| Crystal | Symmetry | Theory | Computed energy gap [eV] |
|---|---|---|---|
| MoAlB4 | P6/mmm | HSE06 | 0.00 |